Calculated properties

Q: What does HSE06 hybrid DFT give for MnAu6Ag2 (C2/m) (-1.2% biaxial strain in the (100) plane)?
A: The calculated energy band gap is 0.00 eV.

Q: What does HSE06 hybrid DFT give for Sr2Cu2Al (R-3m) (+1.2% biaxial strain in the (0001) plane)?
A: The calculated energy band gap is 0.00 eV.

Q: What does HSE06 hybrid DFT give for indium gallium selenide (InGaSe2) (Fd-3m, no. 227)?
A: The calculated energy band gap is 0.00 eV.

Task: estimate the HSE06 hybrid DFT result for TaZrInAl intermetallic (P4mm, no. 99).
Answer: calculated energy band gap 0.00 eV

Task: estimate the DFT (PBEsol) result for silver mercury indium selenide (AgHg2InSe4) (C2, no. 5).
Answer: calculated energy band gap 0.00 eV

Task: estimate the HSE06 hybrid DFT result for NaHF2 (R-3m).
Answer: calculated energy band gap 9.10 eV

Task: estimate the r2SCAN meta-GGA result for AsCaO6Sb (P-31m, no. 162) (on the lattice of SrSbAsO6).
Answer: calculated energy band gap 3.31 eV

Task: estimate the DFT (PBEsol) result for barium platinate (Cmcm, no. 63).
Answer: calculated energy band gap 0.62 eV

Q: What does DFT (PBEsol) give for cadmium mercury zinc telluride (Cd3Hg2ZnTe6) (P3m1, no. 156) (+1.6% biaxial strain in the (0001) plane) (remark: doubtful: the gap is so narrow that the bands may be crossed or inverted)?
A: The calculated energy band gap is 0.05 eV.

Task: estimate the HSE06 hybrid DFT result for Ba3Bi2Ni2O12Sr (P-4m2, no. 115).
Answer: calculated energy band gap 0.00 eV

Q: What does LAK give for potassium sodium zinc oxide (KNaZn3O4) (Cm, no. 8)?
A: The calculated energy band gap is 1.83 eV.

Q: What does HSEsol give for MgCd3Se3Te (Amm2) (on the lattice of MgZn3Se3Te) (remark: doubtful: a control may not isolate what it is meant to, or may not be quite as described)?
A: The calculated energy band gap is 1.59 eV.